Computed values

[rev-vdW-DF2] SiH3N(CH3)2 adsorbed on Cl-precovered (9.0 nm⁻²) Si-terminated CoSi2(111), surface cell area 1.12 nm² (remark: the surface itself rearranges; may include a further rebuilding of the surface): net Bader charge on the adsorbate = 0.17 e, work function change on adsorption = -0.58 eV, highest harmonic wavenumber of the adsorbate = 3010 cm-1
[rev-vdW-DF2] c-C(CH3)CH2CH2CH2CH2/Ir(100): net Bader charge on the adsorbate = 0.05 e, work function change on adsorption (one adsorbate per 1.19 nm²) = -0.96 eV, highest harmonic wavenumber of the adsorbate = 3003 cm-1
[rev-vdW-DF2] Si3H8 adsorbed on the mixed nickel/silicon-terminated (111) face of NiSi already covered with 8.6 CO species per square nanometer, surface cell area 1.16 nm² (remark: the surface itself rearranges): net Bader charge on the adsorbate = 0.05 e, work function change on adsorption = -0.16 eV, highest harmonic wavenumber of the adsorbate = 2174 cm-1
[rev-vdW-DF2] SiHCl3 on the Si-terminated (112) surface of tetragonal MoSi2 bearing 2.4 (CH3)3CN species per nm², surface cell area 1.65 nm²: net Bader charge on the adsorbate = -0.01 e, work function change on adsorption = 0.21 eV, highest harmonic wavenumber of the adsorbate = 2197 cm-1
[rev-vdW-DF2] H2O adsorbed on the Rh(111) surface with 1.9 preadsorbed EtCp ligands per nm², surface cell area 1.57 nm²: net Bader charge on the adsorbate = -0.07 e, work function change on adsorption = 0.11 eV, highest harmonic wavenumber of the adsorbate = 3701 cm-1
[rev-vdW-DF2] CH3 adsorbed on Mo(321) already carrying 3.6 N(CH3)2 adsorbates per square nanometre, surface cell area 1.11 nm²: net Bader charge on the adsorbate = -0.57 e, work function change on adsorption = -0.08 eV, highest harmonic wavenumber of the adsorbate = 2793 cm-1
[rev-vdW-DF2] ScI3 adsorbed on (111)-oriented Al3Sc with Al/Sc termination after predeposition of 10.3 Sc atoms/nm², surface cell area 1.16 nm² (remark: an adsorbed state may be short-lived; it may split as it lands): net Bader charge on the adsorbate = -1.00 e, work function change on adsorption = 0.42 eV, highest harmonic wavenumber of the adsorbate = 196 cm-1
[rev-vdW-DF2] C on NiSi2(111), Si-terminated and precovered with 15.6 Si adatoms/nm², surface cell area 1.15 nm² (remark: the surface itself rearranges; an adsorbed state may be short-lived): net Bader charge on the adsorbate = -2.39 e, work function change on adsorption = -0.05 eV, highest harmonic wavenumber of the adsorbate = 856 cm-1
[rev-vdW-DF2] SiH3SiH2 adsorbate on delta-Ni2Si(100) indexed with b < a < c, Ni termination, precovered with CH2CHCH2 at 2.9 nm⁻², surface cell area 1.05 nm² (remark: the layer rearranges into a higher form than its reference, and a lower one may exist; an adsorbate has partly split): net Bader charge on the adsorbate = 0.24 e, work function change on adsorption = 0.06 eV, highest harmonic wavenumber of the adsorbate = 2117 cm-1
[rev-vdW-DF2] SiH3SiH2 adsorbed on a Ru(10-15) slab already carrying 2.4 Me-amd per nm², 1.69 nm² cell, Me-amd: N,N'-dimethylacetamidinate (remark: an adsorbate has partly split; an adsorbed state may be short-lived): net Bader charge on the adsorbate = 0.30 e, work function change on adsorption = -0.07 eV, highest harmonic wavenumber of the adsorbate = 2053 cm-1
[rev-vdW-DF2] RuCl2(CO)2 adsorbed on Al/Ru-terminated RuAl(110): net Bader charge on the adsorbate = -2.46 e, work function change on adsorption (one adsorbate per 1.01 nm²) = 0.32 eV, highest harmonic wavenumber of the adsorbate = 1493 cm-1
[r2SCAN+rVV10] adsorbed Mo(CO)6 on a bare monoclinic HfO2 (001) surface, intact molecule, surface coverage 0.95 nm^-2 (remark: the surface is metastable, as it has a lower form; a bond of the surface opens): net Bader charge on the adsorbate = -0.14 e, vacuum level shift on adsorption = 0.38 eV